DFT results

Crystal	Case	Method	Remark	Result
Zn₂SiO₄ in the amorphous state	reaction Zn-O + H2 → Zn-H + H-O of one molecule with one Zn-O bond, at a representative 2.07 Å Zn–O bond, with the attacked Zn coordinated by 5 O, and the leaving O by 1 Si and 3 Zn at 96°, 117° and 121° to that bond	PBE0-D3(BJ) on r²SCAN+rVV10 geometries	barely checked against measurements; a learned potential made the glass; probably about 0.2 eV too low, to judge by coupled cluster on molecules; the search is unsure in glasses with a metal; reducing the cations instead may be far more favourable; a higher saddle may lie on the way	transition-state energy (relative to the free gas and the empty glass) 1.74 eV; activation barrier (from the molecule's lowest state beside the bond) 0.99 eV
hydrogen-free a-SiOC containing 9 at.% carbon (Si₄₂C₁₀O₆₄ cell)	reaction Si-C + HBr → Si-Br + H-C of one molecule with one Si-C bond, cleavage of one 1.88 Å bond chosen for a low-lying transition state, between an attacked Si bonded to 2 O and 2 C and a leaving C bonded to 4 Si at 87°, 109° and 139° to the cleaved bond	r²SCAN on r²SCAN+rVV10 geometries	barely checked against measurements; the glass is a bond-switching model; probably about 0.2 eV too low, to judge by coupled cluster on molecules	transition-state energy (relative to the free gas and the empty glass) 1.64 eV; activation barrier (from the molecule's lowest state beside the bond) 1.81 eV
a-SiO₂ surface, F surface density 4.1 nm⁻²	etch step (*O)2SiF2 + Cl(g) → (*O)SiClF2 + *O• (Cl• breaking the Si-O back bond, from the Si side), starting geometry around one Si atom: Si-F bonds of 1.56 and 1.58 Å, Si-O bonds of 1.60 and 1.61 Å, in a cell of 1.45 nm²	HSE06-D3(BJ)//r²SCAN+rVV10	this method missed its lab check on barriers; a lower path may exist; one patch of a glass that a learned potential made; one site of one small amorphous model; semilocal DFT tends to lower or remove radicals' barriers; the surface is metastable, as it has a lower form; without the halogen atom's spin-orbit coupling	transition-state energy (relative to the separated reactants) 1.63 eV
hydrogenated amorphous silicon, with 10% H (modelled as H12Si108)	reaction Si-Si + HCl → Si-Cl + H-Si of one molecule with one Si-Si bond, at one 2.29 Å bond picked as typical, with the attacked Si bonded to 1 H and 3 Si, and the leaving Si to 4 Si at angles of 103°, 113° and 123° to the bond	rev-vdW-DF2 on r²SCAN+rVV10 geometries	barely checked against measurements; a learned potential made the glass; some cells of the glass have a lower form; probably about 0.2 eV too low, to judge by coupled cluster on molecules; the attacked bond doesn't fully break	transition-state energy (relative to the free gas and the empty glass) 0.94 eV
hydrogenated amorphous silicon carbide (SiC:H) with 42% H (modelled as Si40C44H60)	reaction Si-CH3 + H2S → Si-SH + CH4 of one molecule with one Si-CH3 bond, lowest found in a search over such bonds	PBE0-D3(BJ) on r²SCAN+rVV10 geometries	barely checked against measurements; the glass is a bond-switching model; probably about 0.2 eV too low, to judge by coupled cluster on molecules	transition-state energy (relative to the free gas and the empty glass) 1.83 eV
hydrogenated amorphous silicon carbonitride (SiCN:H) with 21% H (modelled as Si46N32C26H28)	reaction Si-N + HCl → Si-Cl + H-N of one molecule with one Si-N bond, at one 1.79 Å bond picked for a low product, with the attacked Si bonded to 1 H and 3 N, and the leaving N to 3 Si at angles of 89° and 120° to the bond	rev-vdW-DF2 on r²SCAN+rVV10 geometries	barely checked against measurements; the glass is a bond-switching model; this glass's gap and easiest reactions may be those of defects; probably about 0.2 eV too low, to judge by coupled cluster on molecules; the highest of 2 saddles	transition-state energy (relative to the free gas and the empty glass) 0.64 eV; activation barrier (from the molecule's lowest state beside the bond) 1.23 eV
BPSG oxide with atomic ratios B/Si = 3/14 and P/Si = 2/14 (simulation cell Si₂₈B₆P₄O₇₅)	reaction Si-O + CH3OH → Si-OCH3 + H-O of one molecule with one Si-O bond, local geometry of one 1.63 Å bond selected for an energetically low transition state: target Si linked to 4 O, outgoing O to 1 P and 1 Si at 151° relative to the reacting bond	rev-vdW-DF2 on r²SCAN+rVV10 geometries	barely checked against measurements; the glass is a bond-switching model; probably about 0.2 eV too low, to judge by coupled cluster on molecules	transition-state energy (relative to the free gas and the empty glass) 0.32 eV; activation barrier (from the molecule's lowest state beside the bond) 0.83 eV
amorphous As2Se3	reaction As-As + HF → As-F + H-As of one molecule with one As-As bond, lowest found in a search over such bonds	PBE0-D3(BJ) on r²SCAN+rVV10 geometries	barely checked against measurements; a learned potential made the glass; probably about 0.2 eV too low, to judge by coupled cluster on molecules	transition-state energy (relative to the free gas and the empty glass) 0.92 eV